Computed values

Crystal	Space group	Method	Shear modulus (Hill average) [GPa]	Young's modulus (Hill average) [GPa]	Poisson's ratio (Hill average)	Longitudinal speed of sound in a polycrystal [km/s]	Transverse speed of sound in a polycrystal [km/s]
Ag2S	Cmcm	DFT (PBEsol)	9.53	26.08	0.369	2.542	1.160